DFT results

With rev-vdW-DF2, we obtain for HfI4 over Ru(0001) partly covered by a (2×2) O adlayer of one-quarter monolayer in hcp threefold hollows (coverage 0.99 × 10¹⁴ cm⁻², molecular state) (remark: partly dissociated, with a bond stretched by over 18%; a bond of the surface opens) a minimum Hf-O distance between adsorbate Hf and surface O of 1.93 Å. Calculations on HfCl4 adsorbed on bare IrO2(110) (coverage 0.83 per nm², intact) with rev-vdW-DF2 (remark: partly dissociated, with a bond stretched by over 18%; the thin slab distorts; at best metastable, as a reacted form is lower in r2SCAN+rVV10) yield a minimum Hf-O distance between adsorbate Hf and surface O of 2.10 Å. With r2SCAN+rVV10, we obtain for Hf(OEt)4 adsorbed on dried amorphous SiO2, with strained, exposed Si and 1.4 free OH per nm² (coverage 0.34 × 10¹⁴ cm⁻², molecular state) (remark: one small patch, and a learned potential made the glass; the surface is metastable, as it has a lower form; at best metastable, as a reacted form is lower in r2SCAN+rVV10) a minimum Hf-O distance between adsorbate Hf and surface O of 2.08 Å, a minimum O-Si distance between adsorbate O and surface Si of 1.75 Å, a largest change in hafnium-oxygen bond length on adsorption of 0.222 Å and a largest change in carbon-oxygen bond length on adsorption of 0.059 Å. With r2SCAN+rVV10, we obtain for HfF4/a-Al2O3 with 7.2 surface OH groups per nm² (coverage 0.90 × 10¹⁴ cm⁻², molecular state) (remark: one small patch, and a learned potential made the glass; the surface is metastable, as it has a lower form; a bond of the surface opens) a minimum Hf-O distance between adsorbate Hf and surface O of 2.29 Å, a minimum F-Al distance between adsorbate F and surface Al of 1.80 Å and a largest change in hafnium-fluorine bond length on adsorption of 0.315 Å. With r2SCAN+rVV10, we obtain for HfBr4 adsorbate on 4H-SiC(0001) with a complete Si–OH termination layer (coverage 1.02 × 10¹⁴ cm⁻², molecular state) (remark: an idealized termination) a minimum Hf-O distance between adsorbate Hf and surface O of 2.27 Å, a d_min(H···Br) for O-H···Br hydrogen bonds donated by the surface of 2.15 Å and a largest change in bromine-hafnium bond length on adsorption of 0.213 Å. With r2SCAN+rVV10, we obtain for Hf(OMe)4 adsorbed on TiN(111), with a full layer of O in the places of the next N (coverage 1.08 × 10¹⁴ cm⁻², molecular state) (remark: an idealized termination; at best metastable, as a reacted form is lower in r2SCAN+rVV10; a bond of the surface opens) a minimum Hf-O distance between adsorbate Hf and surface O of 2.32 Å, a minimum O-Ti distance between adsorbate O and surface Ti of 1.87 Å, a largest change in hafnium-oxygen bond length on adsorption of 0.308 Å and a largest change in carbon-oxygen bond length on adsorption of 0.043 Å. Calculations on Hf(OiPr)4 adsorbed on W(110), with half a layer of O in threefold hollows (2×1) (coverage 0.59 per nm², intact) with rev-vdW-DF2 yield a minimum Hf-O distance between adsorbate Hf and surface O of 2.19 Å. Calculations on Hf(OMe)4 adsorbed on Si(100)-(2×1), with one OH and one H on each dimer, and every OH on the same side of the row (coverage 0.85 × 10¹⁴ cm⁻², molecular state) with r2SCAN+rVV10 yield a minimum Hf-O distance between adsorbate Hf and surface O of 2.25 Å, a d_min(H···O) for O-H···O hydrogen bonds donated by the surface of 1.78 Å, a largest change in hafnium-oxygen bond length on adsorption of 0.089 Å and a largest change in carbon-oxygen bond length on adsorption of 0.028 Å. Calculations on Hf(OtBu)4 adsorbed on hydroxylated monoclinic HfO2(-111), with 2.3 terminal OH and 2.3 bridging OH per nm² (coverage 0.57 × 10¹⁴ cm⁻², molecular state) with r2SCAN+rVV10 yield a minimum Hf-O distance between adsorbate Hf and surface O of 2.21 Å, a minimum O-Hf distance between adsorbate O and surface Hf of 2.17 Å, a largest change in hafnium-oxygen bond length on adsorption of 0.243 Å, a largest change in carbon-oxygen bond length on adsorption of 0.066 Å and a largest change in C-C bond length on adsorption of 0.011 Å. Calculations on Hf(OEt)4 adsorbed on bare Cu2O(111) (coverage 0.81 × 10¹⁴ cm⁻², molecular state) with r2SCAN+rVV10 yield a minimum Hf-O distance between adsorbate Hf and surface O of 2.10 Å, a minimum O-Cu distance between adsorbate O and surface Cu of 1.86 Å, a largest change in hafnium-oxygen bond length on adsorption of 0.205 Å and a largest change in carbon-oxygen bond length on adsorption of 0.047 Å. With r2SCAN+rVV10, we obtain for HfI4(ads) on bare α-phase MoO3(010) (coverage 0.77 × 10¹⁴ cm⁻², molecular state) (remark: the gap nearly closes, so it's sensitive to the cell and method; at best metastable, as a reacted form is lower in r2SCAN+rVV10) a minimum Hf-O distance between adsorbate Hf and surface O of 2.23 Å and a largest change in hafnium-iodine bond length on adsorption of 0.082 Å.